Simulation summary

[PET-OMat-S (machine-learned potential)] FeIrZn4 (C2/m): bulk modulus = 136 GPa
[r²SCAN+D3(BJ)] Cl1 Cu1 O1 (Pna2₁, #33): formation energy per atom = -0.5 eV/atom
[DFT (LDA)] A15 Mo₃Ge (Pm3̄n, #223): electronic density of states near the Fermi level (within about 0.2 eV) = 0.514 states/eV per atom
[vdW-DF3-opt1] Cl4 Cs2 I2 Te1 (I4/m, #87): Voigt–Reuss–Hill shear modulus = 6.99 GPa, VRH Young's modulus = 18.35 GPa, elastic stiffness coefficient c11 = 25.13 GPa, elastic stiffness coefficient c12 = 10.40 GPa, elastic stiffness coefficient c13 = 14.34 GPa
[TPSS] O6 Sc1 Ta1 Zr1 (P3̄1c, #163), on the lattice of ScTiTaO6: direction-averaged hole mass mh (harmonic mean) = 1.126 mₑ
[DFT (r2SCAN)] cesium hexabromouranate(IV) (Cs₂UBr₆) (Fm3̄m, #225) (remark: doubtful): spin polarisation of the electronic states near the Fermi level = 100 %
[DFT (r2SCAN)] Hg1 Mg1 Te4 Zn2 (Aem2, #39): formation energy per atom = -0.6 eV/atom
[HSE06+D3(BJ)] Pb1 Pd1 S4 (P2/m, #10) (remark: doubtful: it includes the strain energy of another functional's geometry): formation energy per atom = -0.1 eV/atom
[DFT-PBEsol] Co2 Cu1 Ni1 Sn2 (Immm, #71): electronic density of states near the Fermi level (within about 0.2 eV) = 1.043 states/eV per atom, spin polarisation of the electronic states near the Fermi level = -6.30 %, largest atomic spin magnetic moment = 0.211 μB
[DFT-PBEsol] Al4 Ir5 Ru1 Ta2 (I4/mmm, #139) (remark: without LO-TO splitting): highest phonon wavenumber at q = 0 (without LO–TO splitting) = 370 cm^-1
[PET-OMat-S (machine-learned potential)] CaWMnP2 (I-4m2) (remark: doubtful: it relaxed to a cell whose proportions differ from the given one's by over 8%): lowest optical phonon frequency at Γ (imaginary shown as negative) = 122.6 cm^-1
[WC] AgIn2AsSe2 (I-4m2) (remark: without LO-TO splitting): highest phonon wavenumber at q = 0 (without LO–TO splitting) = 222 cm^-1
[TM] Au2 P4 Pb3 Zn2 (P3̄m1, #164): electronic density of states near the Fermi level (within about 0.4 eV) = 0.175 states/eV per atom
[AM05] Mn1 N2 Sc6 Zn1 (R32, #155): magnetic moment = 0.4 μB per atom
[DFT (r2SCAN)] Cd4 Hg1 S1 Se4 (R3m, #160): effective mass of electrons = 0.06 mₑ
[DFT (r2SCAN)] Al1 Ga1 K2 Se4 (C2, #5), C2 order with 33% unlike pairs: formation energy per atom = -1.2 eV/atom
[DFT (r2SCAN)] SrTe3 (P-421m): volume per atom = 34 Å³ per atom
[hybrid DFT (HSE06)] HgMg2Te3 (Imm2): calculated lowest direct band-gap energy E_dir = 2.064 eV
[hybrid DFT (HSE06)] Al4 Cu3 Pt1 (Im3̄m, #229): electronic density of states near the Fermi level (within about 0.2 eV) = 0.172 states/eV per atom
[HSEsol] Ga1 Y3 Zn2 (P3̄m1, #164), +0.8% biaxial strain in the (0001) plane: calculated energy band gap = 0.0 eV
[rSCAN] Al1 Fe1 Se4 Sr1 (P4/nbm, #125): largest atomic spin magnetic moment = 3.744 μB
[DFT (r2SCAN)] Ag1 Cd1 Ni2 Sc4 (R3̄m, #166): bulk modulus = 97 GPa
[SCAN] Ti2Co4GeAl (P4/mmm) (remark: doubtful: it includes the strain energy of another functional's geometry): formation energy per atom = -0.6 eV/atom
[HSE06+D3(BJ)] CaTe (R-3m): effective mass of electrons = 0.76 mₑ